crystal & theory & Ru-I distance (new bond, first product) [angstrom] & Mayer bond order of the new Ru-I bond in the first product & first product's Hirshfeld charge on ruthenium [e] & Al-F distance (new bond, second product) [angstrom] & BO_Mayer(Al–F) of the new bond in product 2 & Al Hirshfeld charge (product 2) [e] \\
\hline
exchange reaction RuOF4(g) + AlI3(g) → RuOF3I(g) + AlFI2(g) & ωB97X-D3(BJ) & 2.52 & 1.15 & 0.83 & 1.64 & 1.14 & 0.50 \\